DFT results

crystal	space group	theory	result
V2CrFe	Fm-3m	DFT (r2SCAN)	average atomic basin volume of vanadium from Bader analysis 11.1 Å^3; average atomic basin volume of chromium from Bader analysis 13.7 Å^3; average atomic basin volume of iron from Bader analysis 15.0 Å^3
EuPd<sub>2</sub>Cu<sub>3</sub>	P6/mmm	DFT (r2SCAN)	average atomic basin volume of europium from Bader analysis 18.6 Å^3; average atomic basin volume of palladium from Bader analysis 17.9 Å^3; average atomic basin volume of copper from Bader analysis 14.6 Å^3
La<sub>2</sub>MgNiO<sub>6</sub>	R-3	r2SCAN+U	average atomic basin volume of lanthanum from Bader analysis 17.1 Å^3; average atomic basin volume of magnesium from Bader analysis 4.2 Å^3; average atomic basin volume of nickel from Bader analysis 6.4 Å^3; average atomic basin volume of oxygen from Bader analysis 11.5 Å^3
Nb<sub>3</sub>Ni<sub>3</sub>Rh<sub>2</sub>	Pmmm	DFT (r2SCAN)	average atomic basin volume of niobium from Bader analysis 13.3 Å^3; average atomic basin volume of nickel from Bader analysis 12.5 Å^3; average atomic basin volume of rhodium from Bader analysis 17.0 Å^3
Pb<sub>2</sub>P<sub>2</sub>O<sub>7</sub>	P-1	DFT (r2SCAN)	average atomic basin volume of lead from Bader analysis 21.4 Å^3; average atomic basin volume of phosphorus from Bader analysis 2.9 Å^3; average atomic basin volume of oxygen from Bader analysis 15.3 Å^3
TiVF6	R-3	r2SCAN+U	average atomic basin volume of titanium from Bader analysis 6.7 Å^3; average atomic basin volume of vanadium from Bader analysis 9.6 Å^3; average atomic basin volume of fluorine from Bader analysis 15.1 Å^3
LaScAu<sub>4</sub>	P4/mmm	DFT (r2SCAN)	average atomic basin volume of lanthanum from Bader analysis 20.1 Å^3; average atomic basin volume of scandium from Bader analysis 10.8 Å^3; average atomic basin volume of gold from Bader analysis 23.7 Å^3
Ta<sub>4</sub>Sn	C2/m	DFT (r2SCAN)	average atomic basin volume of tantalum from Bader analysis 18.0 Å^3; average atomic basin volume of tin from Bader analysis 21.6 Å^3
CuGePSe	R3m	DFT (r2SCAN)	average atomic basin volume of copper from Bader analysis 14.3 Å^3; average atomic basin volume of germanium from Bader analysis 17.6 Å^3; average atomic basin volume of phosphorus from Bader analysis 23.5 Å^3; average atomic basin volume of selenium from Bader analysis 26.1 Å^3
Tl6At5Br	C2/m	r2SCAN+rVV10	average atomic basin volume of thallium from Bader analysis 34.0 Å^3; average atomic basin volume of astatine from Bader analysis 53.1 Å^3; average atomic basin volume of bromine from Bader analysis 39.7 Å^3
Sr<sub>3</sub>Pd<sub>2</sub>Sn<sub>7</sub>	Cmmm	DFT (r2SCAN)	average atomic basin volume of strontium from Bader analysis 20.1 Å^3; average atomic basin volume of palladium from Bader analysis 24.8 Å^3; average atomic basin volume of tin from Bader analysis 30.7 Å^3
Li<sub>4</sub>V<sub>2</sub>(HPO<sub>4</sub>)<sub>3</sub>(PO<sub>4</sub>)	P1	r2SCAN+U	average atomic basin volume of lithium from Bader analysis 3.1 Å^3; average atomic basin volume of vanadium from Bader analysis 9.1 Å^3; average atomic basin volume of hydrogen from Bader analysis 1.8 Å^3; average atomic basin volume of phosphorus from Bader analysis 2.8 Å^3; average atomic basin volume of oxygen from Bader analysis 15.4 Å^3
C<sub>15</sub>H<sub>18</sub>N<sub>4</sub>O<sub>2</sub>	P-1	r2SCAN+rVV10	average atomic basin volume of carbon from Bader analysis 9.9 Å^3; average atomic basin volume of hydrogen from Bader analysis 5.5 Å^3; average atomic basin volume of oxygen from Bader analysis 17.4 Å^3; average atomic basin volume of nitrogen from Bader analysis 13.6 Å^3
Sr2CuO2(CO3)	I-42m	r2SCAN+U	average atomic basin volume of strontium from Bader analysis 16.7 Å^3; average atomic basin volume of copper from Bader analysis 10.2 Å^3; average atomic basin volume of carbon from Bader analysis 2.8 Å^3; average atomic basin volume of oxygen from Bader analysis 13.7 Å^3
Ba3Au2Sn4	C2/m	DFT (r2SCAN)	average atomic basin volume of barium from Bader analysis 29.8 Å^3; average atomic basin volume of gold from Bader analysis 34.1 Å^3; average atomic basin volume of tin from Bader analysis 35.7 Å^3
La<sub>4</sub>Pd<sub>12</sub>P	I4mm	DFT (r2SCAN)	average atomic basin volume of lanthanum from Bader analysis 18.9 Å^3; average atomic basin volume of palladium from Bader analysis 18.7 Å^3; average atomic basin volume of phosphorus from Bader analysis 14.6 Å^3
La3Pd2Ge4	C2/m	DFT (r2SCAN)	average atomic basin volume of lanthanum from Bader analysis 22.6 Å^3; average atomic basin volume of palladium from Bader analysis 23.7 Å^3; average atomic basin volume of germanium from Bader analysis 23.6 Å^3
Mg<sub>5</sub>Pd<sub>2</sub>Zn	Pbam	DFT (r2SCAN)	average atomic basin volume of magnesium from Bader analysis 6.6 Å^3; average atomic basin volume of palladium from Bader analysis 37.3 Å^3; average atomic basin volume of zinc from Bader analysis 31.1 Å^3
Sc3MnSi3	C2/m	DFT (r2SCAN)	average atomic basin volume of scandium from Bader analysis 11.8 Å^3; average atomic basin volume of manganese from Bader analysis 15.3 Å^3; average atomic basin volume of silicon from Bader analysis 23.8 Å^3
HfTi<sub>2</sub>MnCo<sub>8</sub>	R3m	DFT (r2SCAN)	average atomic basin volume of hafnium from Bader analysis 13.1 Å^3; average atomic basin volume of titanium from Bader analysis 10.3 Å^3; average atomic basin volume of manganese from Bader analysis 12.5 Å^3; average atomic basin volume of cobalt from Bader analysis 13.2 Å^3
AlSb2O6	P321	DFT (r2SCAN)	average atomic basin volume of aluminum from Bader analysis 3.2 Å^3; average atomic basin volume of antimony from Bader analysis 10.6 Å^3; average atomic basin volume of oxygen from Bader analysis 12.6 Å^3
monoclinic FeU2S5	C2/c	DFT (r2SCAN)	average atomic basin volume of iron from Bader analysis 10.6 Å^3; average atomic basin volume of uranium from Bader analysis 18.7 Å^3; average atomic basin volume of sulfur from Bader analysis 23.1 Å^3
LaIrAl5	P4/mmm	DFT (r2SCAN)	average atomic basin volume of lanthanum from Bader analysis 21.6 Å^3; average atomic basin volume of iridium from Bader analysis 42.1 Å^3; average atomic basin volume of aluminum from Bader analysis 14.4 Å^3
C<sub>10</sub>H<sub>8</sub>HgI<sub>2</sub>N<sub>2</sub>S<sub>2</sub>	C2/c	r2SCAN+rVV10	average atomic basin volume of nitrogen from Bader analysis 14.5 Å^3; average atomic basin volume of hydrogen from Bader analysis 6.8 Å^3; average atomic basin volume of mercury from Bader analysis 24.8 Å^3; average atomic basin volume of carbon from Bader analysis 10.4 Å^3; average atomic basin volume of sulfur from Bader analysis 23.9 Å^3; average atomic basin volume of iodine from Bader analysis 52.6 Å^3
Cs<sub>3</sub>PaNp<sub>2</sub>Se<sub>6</sub>	C2/m	r2SCAN+rVV10	average atomic basin volume of cesium from Bader analysis 37.6 Å^3; average atomic basin volume of protactinium from Bader analysis 22.6 Å^3; average atomic basin volume of neptunium from Bader analysis 23.0 Å^3; average atomic basin volume of selenium from Bader analysis 36.6 Å^3
La3Ag4In2	C2/m	DFT (r2SCAN)	average atomic basin volume of lanthanum from Bader analysis 24.2 Å^3; average atomic basin volume of silver from Bader analysis 26.1 Å^3; average atomic basin volume of indium from Bader analysis 27.5 Å^3
Re4Si7	Cm	DFT (r2SCAN)	average atomic basin volume of rhenium from Bader analysis 17.6 Å^3; average atomic basin volume of silicon from Bader analysis 11.5 Å^3
NbRuB	Pmma	DFT (r2SCAN)	average atomic basin volume of niobium from Bader analysis 11.9 Å^3; average atomic basin volume of ruthenium from Bader analysis 15.5 Å^3; average atomic basin volume of boron from Bader analysis 9.1 Å^3
Ru<sub>2</sub>AlGe	P4/mmm	DFT (r2SCAN)	average atomic basin volume of ruthenium from Bader analysis 18.3 Å^3; average atomic basin volume of aluminum from Bader analysis 5.1 Å^3; average atomic basin volume of germanium from Bader analysis 11.7 Å^3
C<sub>10</sub>H<sub>4</sub>Ba<sub>2</sub>O<sub>9</sub>	C2/c	r2SCAN+rVV10	average atomic basin volume of barium from Bader analysis 24.2 Å^3; average atomic basin volume of hydrogen from Bader analysis 3.8 Å^3; average atomic basin volume of carbon from Bader analysis 7.4 Å^3; average atomic basin volume of oxygen from Bader analysis 15.4 Å^3
Ca<sub>2</sub>NiSn<sub>8</sub>	P4/mmm	DFT (r2SCAN)	average atomic basin volume of calcium from Bader analysis 14.2 Å^3; average atomic basin volume of nickel from Bader analysis 15.5 Å^3; average atomic basin volume of tin from Bader analysis 28.7 Å^3
La2Pd4AlSn3	P-4m2	DFT (r2SCAN)	average atomic basin volume of lanthanum from Bader analysis 23.2 Å^3; average atomic basin volume of palladium from Bader analysis 23.8 Å^3; average atomic basin volume of aluminum from Bader analysis 11.9 Å^3; average atomic basin volume of tin from Bader analysis 22.2 Å^3